Calculations on monolayer H-WTe2 on a polar monolayer of α-In2Se3 (2×2 on √3×√3 cells, rotated by 30°, the polar layer strained to fit, the polar layer's dipole away from H-WTe2, which lies on its sixfold side) with rev-vdW-DF2 (remark: not checked against measurements; rough, as the gap is nearly or fully closed) yield a valence band offset (H-WTe2's edge minus the polar layer's) of 1.103 eV, a valence band edge of H-WTe2 relative to the vacuum below the polar layer of -4.341 eV, a conduction band offset (H-WTe2's edge minus the polar layer's) of 1.298 eV and a conduction band edge of H-WTe2 relative to the vacuum below the polar layer of -3.204 eV.
With ωB97X-D3(BJ), we obtain for gaseous SiCl3(NHMe)⁺ (doublet, cation of: trichloro(methylamino)silane) a Hirshfeld charge on the Si atom of 0.44 e, a Hirshfeld charge on each Cl atom of 0.01 e, a Hirshfeld charge on the methylamido ligand of 0.53 e, a Hirshfeld spin population on the Si atom of 0.04, a Hirshfeld spin population on each Cl atom of 0.03 and a Hirshfeld spin population on the methylamido ligand of 0.91.
With rev-vdW-DF2, we obtain for the reaction cyclo[CH2CH2CHCHCH]* → CpH* + H* on Ni-terminated δ-Ni2Si(100) (axes b < a < c) (remark: this method missed its lab check) an activation barrier from the adsorbed reactant of 0.15 eV.
Calculations on ruthenium atom in place of aluminum at the Σ5 [001](210) symmetric tilt grain boundary in L12 Al3Sc (ground-state solute position, one solute per 1.12 nm² of boundary) with r²SCAN yield a shortest Ru-Al distance from the solute of 2.44 Å, a shortest Ru-Sc distance from the solute of 3.00 Å and a Voronoi volume of the Ru solute of 16.7 Å³.
Calculations on the reaction Si-C + NH3 → Si-NH2 + H-C of one molecule with one Si-C bond in amorphous silicon oxycarbide with 9% C and no H (modelled as Si42C10O64) (mean over 3 typical bonds) with r2SCAN+rVV10 (remark: barely checked against measurements; the glass is a bond-switching model; probably about 0.2 eV too low, to judge by coupled cluster on molecules; includes the molecule's move from another atom, where it may react more easily) yield an activation barrier (from the molecule's lowest state beside the bond) of 2.61 eV.
Calculations on the gas-phase ion-pair formation e⁻ + BMe(OMe) → BMe⁺ + OCH3⁻ + e⁻ with CCSD(T)//ωB97X-D3(BJ) (remark: not checked against measurements) yield a thermochemical threshold energy at 0 K of 11.92 eV.
Calculations on the band of the antisymmetric deformation of CH3 bonded to N (mixed with the antisymmetric deformation of CH3 bonded to C; the lower in wavenumber of 2 such; one mode per cell) at the reacting site after the step Si-H* + Hf(NEtMe)4 → Si-NEtMe* + HfH(NEtMe)3 on (2×1)-reconstructed Si(100) surface with each dimer atom capped by a single H (1.2 nm² supercell) with GGA-PBEsol (remark: not checked against measurements; the product may have lower forms; rough, from few k-points) yield an infrared intensity (per cell, summed over both in-plane directions) of 37 km/mol.
Calculations on a Zn atom (with a share of the trapped electrons; neighbours O at 1.96, 2.01 and 2.12 Å; nearest metal Ga at 2.35 Å; 2.63 Å from the defect) at interstitial H (charge -1; as a hydroxyl; nearest metals Zn at 2.3 Å, Zn at 2.5 Å, Ga at 2.6 Å, Zn at 2.6 Å and Ga at 2.7 Å) in a-InGaZnO4 with r²SCAN (remark: a learned potential made the glass; metals trap two of the electrons, and in HSE06 such forms are almost never as stable as charge +1) yield a gain of s electrons in the atom's sphere (relative to the same atom without the defect) of 0.09.
Calculations on monoclinic HfO2 (P21/c) alloyed with Ti at 6.25% of the metal sites (in-plane lattice fixed to the polar phase's (111) plane at +1% biaxial strain, most stable orientation of this phase, one Hf30Ti2O64 special quasirandom structure) with r²SCAN (remark: not checked against measurements; the monoclinic phase is strongly distorted) yield an energy relative to the polar Pca21 film of 16.2 meV per formula unit.
With r2SCAN+rVV10, we obtain for a single Ti adatom on free-standing pristine graphene under 6% biaxial tensile strain (relaxed adsorption geometry) a Bader charge of Ti of 1.26 e and a shortest Ti-C distance of 2.28 Å.
With r²SCAN, we obtain for RhAl [#221] (sheared along [-1-11] on (112), cell otherwise free to relax) a distance between the Rh-Rh neighbours that the load stretches most (at 38.5% shear strain) of 3.645 Å.
Calculations on interstitial O at the coincidence interface of B20 CoSi(001) with TiN(001) (minimum-energy site, areal solute density 1/0.77 nm⁻², commensurate 4:9 surface cells, θ = 0°, ε(TiN) = -2.4%, -2.4%) with r²SCAN (remark: an idealized interface, with no sites tried inside the TiN; may not be fully relaxed; the host has moments that may be an artifact; the interface was relaxed in a higher electronic state) yield a shortest O-Si distance from the solute of 1.78 Å, a shortest O-Co distance from the solute of 1.99 Å, a shortest O-Ti distance from the solute of 2.03 Å, a Bader charge of the O solute of -1.61 e and a Voronoi volume of the O solute of 9.8 Å³.
With harmonic transition-state theory on rev-vdW-DF2, we obtain for CCHCHCCHC(C)O(a) → CCHCHCCHCC(a) + O(a) on the Rh(211) facet (remark: this method missed its lab check on barriers) a log10 of the forward rate constant in s⁻¹ (200 °C) of 5.2, a log10 of the forward rate constant in s⁻¹ (300 °C) of 6.7, a log10 of the forward rate constant in s⁻¹ (400 °C) of 7.7 and a log10 of the backward rate constant in s⁻¹ (300 °C, per site at unit coverages) of 3.3.
With transition-state theory on rev-vdW-DF2//r2SCAN+rVV10, we obtain for the reaction [C11H19O2]* + HfCl4 → Cl* + [C11H19O2]HfCl3 at a full inhibitor layer of 2,2,6,6-tetramethyl-3,5-heptanedione (enol) (bound by Hthd + OH* → C11H19O2* + H2O; 1.4 per nm²) on amorphous SiO2 with 4.1 OH per nm² (1.45 nm² cell, gas at 10 Pa) (remark: not checked against measurements; an unconfirmed saddle; one patch of a glass that a learned potential made; the reference layer relaxed to a lower form; the slab has a lower form; with estimated vibrations) a log10 of the net rate per site in s⁻¹, ignoring competing reactions (150 °C) of -18.8, a log10 of the net rate per site in s⁻¹, ignoring competing reactions (250 °C) of -15.5 and a log10 of the net rate per site in s⁻¹, ignoring competing reactions (350 °C) of -13.2.
Calculations on gaseous Al(OSi(OSiH3)3)(CH3CH(CH3)O)(CH3) with ωB97X-D3(BJ) yield a dipole moment of 3.42 D.
With RPBE on r2SCAN geometries, we obtain for vacancy-assisted Si migration in RuAl [#221] (substitutional on the Al site, paired with an Al vacancy, chemical potentials limited by the elemental phases or spontaneous vacancy formation, competing compounds neglected) (remark: the same calculation in r2SCAN missed its lab check; a structure wasn't relaxed in its final electronic state; an upper bound; the vacancy wasn't relaxed in its final electronic state; diffusion in real samples may be far faster) an activation energy of diffusion with equilibrium vacancies (Ru-rich) of 5.10 eV and an activation energy of diffusion with equilibrium vacancies (Al-rich) of 6.37 eV.
With RPBE//rev-vdW-DF2, we obtain for the Ta(CH3)3Cl adsorbate on an ε-TaN(10-11) slab with N termination (remark: the same calculation in rev-vdW-DF2 missed its lab check; some starts fell apart, so it may be short-lived) a formation energy (against Ta(s), CH4(g), HCl(g) and H2(g)) of 0.11 eV.
Calculations on the aqueous-phase ligand substitution [Ca(H2O)9]²⁺ + HO2⁻ → [Ca(HO2)(H2O)6]⁺ + 3 H2O (ligand, in any protonation state: peroxide) with ωB97M-V/C-PCM//B3LYP-D4 with no outer waters (remark: the same calculation in ωB97M-V/SMD missed its lab check) yield a log10 of the binding constant at 25 °C of 13.2.
Calculations on the reaction Ru(tmm)(CO)3 → Ru(tmm)(CO)2* + CO* (Ru(tmm)(CO)3 = tricarbonyl(trimethylenemethane)ruthenium) at a full inhibitor layer of methanethiol (bound by MeSH → CH3S* + ½ H2; 6.3 per nm²) on clean Ru(0001) (1.57 nm² supercell, gas pressure 10 Pa) with transition-state theory on r2SCAN+rVV10 (remark: not checked against measurements; a spectator ligand has slipped on or left its metal; from a constrained structure, not a true saddle; the inhibitors move aside, over an unknown barrier; the top may be a constrained point on the way into the layer; with estimated vibrations) yield a log10 of the reverse rate constant in s⁻¹ (250 °C) of -0.3.
Calculations on Zr at the Σ9 (221)[1-10] symmetric tilt grain boundary in fcc Cu (one solute atom per 0.77 nm²) with r²SCAN (remark: only its sign was checked against measurements) yield a Rice-Wang change in the work of separation per solute atom (negative if embrittling) (solute left where the cleavage finds it) of 0.49 eV and a change in the work of separation per area (solute left where the cleavage finds it) of 0.10 J/m².
With RPA+rSE@PBEsol//r2SCAN+rVV10, we obtain for hydroxylated α-Al2O3(0001) (15.3 bridging OH per nm²) with adsorbed CF2 (non-dissociative adsorption, θ = 0.73 nm⁻²) (remark: not checked against measurements) an adsorption energy (negative if bound) of -0.41 eV.
Calculations on an O atom (bonded to 2 In and 1 Zn; 3.30 Å from the defect) at an O vacancy (charge 0; the missing O was bonded to 1 In, 1 Ga and 2 Zn; nearest metals Ga at 1.7 Å, In at 1.8 Å, Zn at 1.9 Å, Zn at 2.8 Å and Zn at 2.9 Å) in amorphous mixed oxide of indium, gallium and zinc in the atomic proportions 5:1:6 with HSE06 on r2SCAN geometries (remark: such values missed their lab check; a learned potential made the glass) yield a quadrupole coupling C_Q of ¹⁷O of 4.18 MHz.
With HSE06 on r2SCAN geometries, we obtain for an O atom (bonded to 1 In, 1 Ga and 1 Zn; 3.04 Å from the defect) at an O vacancy holding two H (charge +2; as one H on metal and a hydroxyl; the missing O was bonded to 1 In, 1 Ga and 1 Zn; nearest metals Ga at 1.8 Å, Zn at 2.1 Å, In at 2.1 Å, Ga at 3.0 Å and Zn at 3.6 Å) in amorphous mixed oxide of indium, gallium and zinc in the atomic proportions 2:1:1 (remark: such values missed their lab check; a learned potential made the glass; includes a lasting rearrangement of the glass) a quadrupole coupling C_Q of ¹⁷O of 4.68 MHz.
With DD-PBE0, we obtain for the N_O defect in a-In-Ga-O (In/Ga = 3/1) (relative to half a molecule each of N2 and O2, electron chemical potential at the CBM, O site with original nearest neighbours Ga at 1.84, 1.98 Å and In at 2.24, 2.43 Å) (remark: a learned potential made the glass; not checked against measurements, and a related check on crystals missed; one site in one model) a formation energy (charge +1) of 4.99 eV and a formation energy (charge -1) of 3.80 eV.
Calculations on the gas-phase dissociative ionization e⁻ + MoO2(NEt2) → MoO(NEt2)⁺ (rearranged) + O + 2 e⁻ with PBE0-D3(BJ)//ωB97X-D3(BJ) (remark: not checked against measurements) yield a thermochemical threshold energy at 0 K of 13.11 eV.
Calculations on a Ga dangling bond with two As and one O back-bond near the Al2O3/Ga-terminated GaAs(001) interface (0.8 Å into the GaAs from interface 1, the upper cation-terminated (001) face of GaAs against Al2O3, total charge -1, reaction: Ga-H + H in a bond of the channel → bare Ga + H2) with HISS (remark: one path at one site in one model; the H2 is bound to the site; an end point may not be fully relaxed; the path dips below its start; not checked against measurements) yield a forward barrier of 0.99 eV and a reaction energy (final less initial state) of 0.86 eV.
Calculations on the reaction [C2H3O2]* + Ru(acac)3 → acac* + [C2H3O2]Ru(acac)2 (Ru(acac)3 = tris(acetylacetonato)ruthenium) at a full inhibitor layer of acetic acid (bound by AcOH + NH2* → C2H3O2* + NH3; 4.3 per nm²), less one molecule per cell, on amorphous Si3N4 with 4.3×10¹⁴ cm⁻² NH2 and 4.3×10¹⁴ cm⁻² NH (1.16 nm² supercell, gas pressure 10 Pa) with transition-state theory on HSE06-D3(BJ)//r2SCAN+rVV10 (remark: not checked against measurements; its edge-sharing tetrahedra may be unusually reactive; one patch of a glass that a learned potential made; the slab has a lower form; with estimated vibrations) yield a log10 of the net rate per site in s⁻¹, ignoring competing reactions (150 °C) of -34.7, a log10 of the net rate per site in s⁻¹, ignoring competing reactions (250 °C) of -28.8 and a log10 of the net rate per site in s⁻¹, ignoring competing reactions (350 °C) of -24.8.
With LAK on r2SCAN geometries, we obtain for a Ga atom (bonded to 4 O; 3.77 Å from the defect) at interstitial H (charge -1; as a hydroxyl; nearest metals Zn at 2.5 Å, Zn at 2.6 Å, Zn at 2.6 Å, In at 2.9 Å and In at 2.9 Å) in amorphous In-Ga-Zn oxide (In:Ga:Zn = 5:1:3) (remark: such values missed their lab check; a learned potential made the glass; metals trap two of the electrons, and in HSE06 such forms are almost never as stable as charge +1; includes a lasting rearrangement of the glass) a quadrupole coupling C_Q of ⁷¹Ga of -3.7 MHz.
With rev-vdW-DF2, we obtain for adsorbed Mo(CO)6 on tetragonal MoSi2(112) (Si termination, 2.4 Cl/nm² preadsorbed) (1.65 nm² surface supercell) (remark: this method missed its lab check on clean surfaces) an adsorption energy (negative if bound) of -0.51 eV.
Calculations on Pca2₁ Hf0.5Zr0.5O2 with 6.25% La on cation sites, compensated by vacancies on 1.56% of O sites (-1% biaxially strained (001) film, disorder represented by a single Hf15Zr15La2O63 SQS, concerted polarization flip along the tetragonal pathway) with GGA-PBEsol (remark: the same calculation in r2SCAN+rVV10 missed its lab check; the tetragonal structure is distorted; real films switch at far lower fields) yield an intrinsic coercive field from the path's steepest slope (forward) of 16.7 MV/cm and an intrinsic coercive field from the path's steepest slope (backward) of 8.4 MV/cm.
With RPBE//r2SCAN+rVV10, we obtain for the removal of one surface atom as PtH(g) on H/Pt(111) with 5.0 H atoms nm⁻² adsorbed on the originally clean surface (surface unit cell of 0.80 nm²) (remark: not checked against measurements; an upper bound; r2SCAN+rVV10's magnetism here may be an artefact) a removal energy (at the easiest site found, with any ligands taken from the surface) of 4.79 eV.
Calculations on the reaction O-H* + Hf(MeCp)2Me(OMe) → O-Hf(MeCp)2Me* + MeOH (Hf(MeCp)2Me(OMe) = methoxo(methyl)bis(methylcyclopentadienyl)hafnium) on model native oxide of Mo: a-MoO3, 4.1 OH nm⁻² (1.46 nm² supercell, gas pressure 10 Pa) with transition-state theory on HSE06-D3(BJ)//r2SCAN+rVV10 (remark: r2SCAN+rVV10 missed its lab check on sticking probabilities; a lower, reacted state exists; an electron probably moves on adsorption; an upper limit; from a constrained structure, not a true saddle; one patch of a glass that a learned potential made; with estimated vibrations) yield a Arrhenius activation energy of the reaction from the adsorbed state (250 °C) of 0.09 eV and a log10 of the rate constant of the reaction from the adsorbed state in s⁻¹ (250 °C) of 10.2.